| Formula | Symmetry | Functional | Result |
|---|---|---|---|
| Hf₂Mo | I4/mmm | r²SCAN | magnetic moment at the Hf site 0.16 μB; magnetic moment at the Mo site -0.08 μB |
| garnet Li₃Nd₃W₂O₁₂ | - | r²SCAN | electron DOS effective mass 1.5 mₑ; effective density of states for electrons at room temperature 4.5e+19 cm⁻³; splitting between the lowest and second-lowest conduction bands 0.25 eV; effective hole mass 6.9 mₑ; hole density-of-states effective mass 15 mₑ; valence band effective density of states N_v at room temperature 1.5e+21 cm⁻³ |
| C₈H₁₂Ag₂N₄O₆S | C2/c | r²SCAN + spin-orbit coupling | band gap E_g including spin-orbit coupling (r2SCAN) 1.45 eV |
| KNaSrBr₄ | Imma | r²SCAN+rVV10 shifted to the HSE06 gap | E_onset (direct absorption, α = 1/μm) 5.37 eV; theoretical E_onset − E_g 0.13 eV; E_onset (direct absorption, α = 10/μm) 6.71 eV; direct absorption coefficient at 589 nm 0.00 per μm; ideal solar conversion efficiency of a 0.5 micron thick PV cell without phonon-assisted absorption 0.0 % |